{"compound": "substitutional Ag on the W site in amorphous W36Si14N50", "system": "site-averaged", "method": "r²SCAN", "remark": "not checked against measurements; a learned potential made the glass; some hops differ from the host atom's; only 2 sites gave a value; sites were chosen for an easy hop of the host's atom", "solute–vacancy binding energy for an adjacent W vacancy (positive = attraction) [eV]": 0.68}
{"compound": "clean (10-10) surface of AlN", "system": "N atom (bonded to H and 2 C, and to Al of the surface; donating an H bond to N) of intact adsorbed HNMe2, adsorbate coverage of 1.08 per nm²", "method": "r2SCAN+rVV10", "r(N-H) [Å]": 1.05, "r(N-C) [Å]": 1.47, "bond length between adsorbate N and surface Al [Å]": 1.99, "length of the hydrogen bond donated to nitrogen, measured between H and the acceptor [Å]": 1.91, "vertical position with respect to the top non-H surface atom prior to adsorption [Å]": 1.8}
{"compound": "Si dangling bond backed by two C and one N near the nitrided SiO2/4H-SiC(11-20) interface", "system": "0.6 Å into the 4H-SiC from interface 2, total charge +1, reaction: Si-H + H in a bond of the channel → bare Si + H2", "method": "HISS + transition-state theory with a kT/h prefactor", "remark": "one path at one site in one model; the bonds that change differ from those named; the same calculation in HSE06 missed its lab check", "decadic logarithm of the forward rate constant in 1/s, corrected for zero-point energy, at 125 °C": 0.9, "decadic logarithm of the forward rate constant in 1/s, corrected for zero-point energy, at 400 °C": 6.0, "base-10 logarithm of the reverse rate constant (s⁻¹) including zero-point energy at 125 °C": -1.2, "base-10 logarithm of the reverse rate constant (s⁻¹) including zero-point energy at 400 °C": 4.8}
{"compound": "atomic Cl adsorbed on Si-terminated ZrSi2(021) (axes c < a < b)", "method": "r2SCAN+rVV10//rev-vdW-DF2", "remark": "the same calculation in rev-vdW-DF2 missed its lab check", "adsorption energy, with more negative values meaning stronger binding [eV]": -4.04, "ΔEf [HCl(g)/H2(g) reference] [eV]": -1.77}
{"compound": "bare TiN(100) slab", "system": "reaction [C4H9S]* + Ru(PhEt)(Et-chd) → [C4H9S]Ru(PhEt)* + Et-chd (Ru(PhEt)(Et-chd) = (1-ethyl-1,4-cyclohexadiene)(ethylbenzene)ruthenium) at a full inhibitor layer of butanethiol (bound by BuSH → C4H9S* + ½ H2; 5.6 per nm²), A = 1.78 nm², P = 10 Pa", "method": "transition-state theory on optB88-vdW//r2SCAN+rVV10", "remark": "not checked against measurements; from a constrained structure, not a true saddle; its electronic state is in doubt; the reference layer relaxed to a lower form; with estimated vibrations", "Arrhenius Ea of the reaction from the adsorbed state at 250 °C [eV]": 6.58, "log10(k/s⁻¹) from the adsorbed state at 250 °C": -49.5, "log10 of the reaction probability per surface collision at 250 °C": -62.8}
{"compound": "interstitial F in amorphous In-Ga-Zn oxide (In:Ga:Zn = 5:1:3)", "system": "at a site where it rests at charge -1 as a fluoride ion, with F bonded to In at 2.23 Å, In at 2.27 Å, In at 2.32 Å, Fermi level at the conduction band minimum, against ½F2", "method": "r²SCAN", "remark": "a learned potential made the glass; not checked against measurements; one site in one model", "formation energy of the defect in the -1 charge state [eV]": -2.53}
{"compound": "gas-phase dissociative ionization e⁻ + toluene → CH2Ph + H⁺ + 2 e⁻", "method": "r2SCAN-D4//ωB97X-D3(BJ)", "thermodynamic threshold energy at 0 K [eV]": 17.18}
{"compound": "carbon-doped oxide (SiCOH) with two CH3 for every three Si (amorphous Si27C18O45H54 model)", "system": "reaction Si-O + HF → Si-F + H-O of one molecule with one Si-O bond, site selected as typical, Si–O distance 1.63 Å, first shell of 3 O and 1 C for the attacked Si and 2 Si for the leaving O, Si–O–Si = 148°", "method": "rev-vdW-DF2 on r2SCAN+rVV10 geometries", "remark": "barely checked against measurements; the glass is a bond-switching model; probably about 0.2 eV too low, to judge by coupled cluster on molecules; the highest of 2 saddles", "transition-state energy relative to the gas-phase molecule and pristine glass [eV]": 0.98, "ΔE‡ relative to the molecule's lowest minimum beside the bond [eV]": 0.59}
{"compound": "amorphous In-Ga-Zn oxide (In:Ga:Zn = 5:1:6)", "system": "O atom (bonded to 2 In and 2 Zn at 1.93 to 2.32 Å), defect-free, quenched sample 4", "method": "r2SCAN with semicore states", "remark": "such values missed their lab check; a learned potential made the glass", "¹⁷O QCC (C_Q) [MHz]": 2.79}
{"compound": "initially bare Si(100), with buckled dimers (p(2×2)), then modified (added Cl: 13.5 per nm²)", "system": "recoil ejection of Cl from the surface, kick along the outward normal to the Cl atom, which has 1 Cl-Si bond to the surface and is outermost, 1.18 nm² cell at 0 K", "method": "r²SCAN", "Cl–Si bond length to the surface before the recoil [Å]": 2.04, "Bader partial charge on the recoil chlorine atom before it is kicked [e]": -0.72}
{"compound": "hydroxylated beta-Ga2O3 (010) surface with 5.8 terminal and 5.8 bridging OH groups per square nanometre", "system": "reaction OH* + CF3COOH → O2CCF3* + H2O (surface group's replacement), 1.37 nm² surface cell", "method": "RPBE//r2SCAN+rVV10", "remark": "not checked against measurements", "energy of adsorption before reaction, with negative values for bound states [eV]": -0.35, "reaction energy ΔE, separated reactants → separated products [eV]": -0.17, "energy change from the separated reactants to the separated products, at the energetically preferred site found [eV]": -0.27, "reaction energy excluding product desorption (separated reactants to adsorbed products) [eV]": -0.29, "energy needed to release the adsorbed product into the gas phase [eV]": 0.12}
{"compound": "single gas-phase pair of neutral Al and P atoms", "system": "spin treatment: unrestricted, state: lowest found", "method": "scalar-relativistic r2SCAN", "net number of unpaired spins at a separation of 0.6 Å": 0.00, "net number of unpaired spins at a separation of 0.7 Å": 0.00, "net number of unpaired spins at a separation of 0.8 Å": 0.00, "net number of unpaired spins at a separation of 0.9 Å": 0.00, "net number of unpaired spins at a separation of 1 Å": 0.00, "net number of unpaired spins at a separation of 1.1 Å": 0.00}
{"compound": "low-density amorphous InGaZnO4 (5.53 g/cm³)", "system": "O atom (bonded to 3 In and 1 Zn; 2.64 Å from the defect) at interstitial H (charge -1; as H on metal; nearest metals Ga at 1.6 Å, Zn at 2.0 Å, Ga at 2.6 Å, Zn at 3.1 Å and In at 3.2 Å)", "method": "r²SCAN", "remark": "not checked against measurements; a learned potential made the glass; usually not the lowest form at this charge; without the cell's charged background, about 0.2 eV higher per unit of positive charge; with the core hole its sign may differ", "initial-state chemical shift of the O 1s binding energy from its mean in the defect-free film [eV]": -0.01, "O 1s binding energy shift in the initial-state approximation, relative to the same atom without the defect [eV]": 0.02}
{"compound": "TaF3* on the N-terminated ε-TaN(10-11) surface", "method": "rev-vdW-DF2", "remark": "this method missed its lab check", "adsorption energy, with more negative values meaning stronger binding [eV]": -4.88, "formation energy relative to Ta(s), HF(g) and H2(g) [eV]": -5.54}
{"compound": "Al single atom on defective free-standing 1H-WS2 monolayer with a four-atom vacancy (1 W + 3 neighbouring S) cut from the upper side", "method": "rev-vdW-DF2 on r2SCAN+rVV10 geometries", "remark": "the same calculation in r2SCAN+rVV10 missed its lab check", "maximum binding energy over all sites, relative to the free atom (positive = bound) [eV]": 4.12, "ETS (through-sheet penetration, free atom = 0) [eV]": -2.72, "relative energy of the deepest site (zero: adatom on pristine sheet) [eV]": -3.08, "transition-state energy for passing through the sheet, relative to an adatom on the pristine sheet [eV]": -1.67}
{"compound": "amorphous ternary oxide containing indium and gallium in a mole ratio of 2 to 1", "system": "O atom (bonded to 3 In and 1 Ga; 2.76 Å from the defect) at interstitial H (charge +1; as a hydroxyl; nearest metals In at 2.5 Å, In at 2.6 Å, Ga at 2.6 Å, In at 2.6 Å and In at 2.7 Å)", "method": "LAK on r2SCAN geometries", "remark": "such values missed their lab check; a learned potential made the glass", "¹⁷O QCC (C_Q) [MHz]": 1.89}